First-principles data

r²SCAN+SOC gives orthorhombic MoCrNiRu (space group Pmmm, no. 47) an orbital moments (spins along a, Cr) of -0.008 μB and an orbital moments (spins along b, Cr) of -0.001 μB. r²SCAN gives tetragonal TiCoIrGe (space group I-4m2, no. 119) a field gradient Vzz (Ir) of -0.09 ×10²¹ V/m², a field gradient's asymmetry (Ir) of 0.00, a quadrupole coupling size (Ir) of 1.72 MHz and a highest NQR line (Ir) of 0.859 MHz.